## tetragonal HoNbGe [P4/nmm, no. 129], (001) surface
RPBE results
adsorption energy of atomic nitrogen at the GGA-RPBE level: -0.59 eV

## hexagonal ZrTa2B6 [P6/mmm, no. 191]
r2SCAN results
formation enthalpy: -0.81 eV per atom

## monoclinic Cs12Hg11ZnSb12Se36 [Cm, no. 8], (010) surface
r2SCAN results
surface formation energy: 0.19 J/m²

## cubic Li2Mn3F8 [P4332, no. 212]
r²SCAN+U results
formation enthalpy: -2.98 eV per atom